Calculated properties

hybrid DFT (HSE06) gives Hf_Si-O_i in beta-silicon nitride (charge -1, spin 1/2, about C1 symmetry, nucleus: Hf with 4 N at 1.99 to 2.08 Å and 1 O at 2.04 Å, part of the defect, 2.04 Å from the atom with the most spin) (remark: this charge is never the stable one; the isotropic part lacks core polarization) a principal component of A(¹⁷⁷Hf) with the smallest absolute value of -27.6 MHz, a hafnium-177 hyperfine interaction tensor eigenvalue with the middle absolute value of -31.6 MHz and a largest-magnitude principal value of the ¹⁷⁷Hf hyperfine tensor of -32.8 MHz.
r²SCAN + T-matrix gives the point defect Br_Si in Si (silicon) (charge state +2, 1 unpaired electron) (remark: not checked against measurements; leaves out scattering by the defect's spin or reorientation; rough, as an atom is too loosely held to be harmonic) a lowest frequency of resonant phonon scattering, identified from phase shifts, sharp or broad of 1.7 THz.
a mean-field microkinetic model on optB88-vdW//rev-vdW-DF2 (worse than guessing on published processes) predicts that thermal ALD of Pt on Pt(111) using Pt(CH2CHCH2)2 and H2O2 (doses: 10 Pa for 2 s then 100 Pa for 10 s, with 5 s purges) (remark: this model missed its lab check; the precursor already loosens a ligand as it lands; the model has no sink for the precursor's carbon, so any that stays limits growth; no sign that the precursor is stable; saturation is unsure, as dense layers rebuild the surface; near this end, growth that counts as self-limited may still rise with the dose) has a highest temperature of the ALD window, scanned from 50 to 400 °C of 300 °C.
r²SCAN+rVV10 predicts that RuCp2 adsorbed on fluorinated wurtzite ZnO(0001), with 5.6 bridging F per nm² (undissociated, 0.92 molecules/nm²) (remark: the slab has an unscreened polarization field; a bond of the surface opens) has a Bader charge on the adsorbate (net, positive for electron loss) of 0.13 e and an adsorption-induced vacuum level shift of -1.22 eV.